Calculated properties

Compound, Symmetry, Method, Formation enthalpy [eV per atom], expt.
Cs2KAlH6, Fm-3m, r2SCAN meta-GGA, -0.3, -
VC, Cmcm, PET-OMat-S (machine-learned potential), -0.1, VC (Fm-3m): formation enthalpy = -101 kJ/mol (298 K)